DFT results

Calculations on LuAgF4 (space group I4/mcm) with DFT (r2SCAN) yield a crystal density of 7.14 g/cm^3 and a crystal binding energy relative to isolated atoms of 5.08 eV per atom.
Calculations on LiBO2 (lithium metaborate) (space group Cmc2_1) with DFT (r2SCAN) yield a crystal density of 2.24 g/cm^3 and a crystal binding energy relative to isolated atoms of 5.85 eV per atom. Measurements on LiBO2 (P21/c) find a density of 2.18 g/cm³.
Calculations on Th2Ru3Ir3B4 (space group Imm2) with BEEF-vdW yield a crystal density of 13.83 g/cm^3 and a D(E_F) of 0.35 per eV per atom.
Calculations on NiMnSe2 (space group Pmc2_1) with r2SCAN+rVV10 yield a crystal density of 5.15 g/cm^3, a signed distance to the hull of all other phases (positive above) of 111 meV per atom, a crystal binding energy relative to isolated atoms of 3.97 eV per atom and a D(E_F) of 0.25 per eV per atom.